{"formula": "SiGe3O8", "sg": "Immm", "case": "neutral vacant oxygen site (Va_O) (site 1 of 3), 36-atom cell, from the pure elements", "xc": "WC", "remark": "doubtful: it includes the strain energy of another functional's geometry", "defect formation enthalpy ΔHf [eV]": 4.39}
{"formula": "SnAlCu6", "sg": "Pmm2", "case": "neutral vacant copper site (Va_Cu) (site 1 of 4), 32-atom cell, from the pure elements", "xc": "PBE", "remark": "doubtful: it includes the strain energy of another functional's geometry", "defect formation enthalpy ΔHf [eV]": 0.68}
{"formula": "AlGa3O6", "sg": "Cm", "case": "neutral aluminum on the gallium site (Al_Ga) (site 1 of 3), 30-atom cell, from the pure elements", "xc": "MACE-MPA-0 (machine-learned potential)", "defect formation enthalpy ΔHf [eV]": -2.85}
{"formula": "Sn3HfS7Se", "sg": "P3m1", "case": "neutral vacant sulfur site (Va_S) (site 3 of 7), 36-atom cell, from the pure elements", "xc": "PET-MAD-S 1.6+D3(BJ) (machine-learned potential)", "defect formation enthalpy ΔHf [eV]": 1.92}